Computed values

Ni on Hf's site in monoclinic HfO2 in P21/c (in its lowest form at each charge) was studied in hybrid DFT (HSE06) (remark: the spin is unsure; not checked against measurements), where its (0/1-) CTL above the VBM equals 1.00 eV, its pressure coefficient of the (0/-1) transition level relative to the valence band maximum equals -3 meV/GPa and its linear pressure coefficient of E_CBM − ε(0/-1) equals 4 meV/GPa.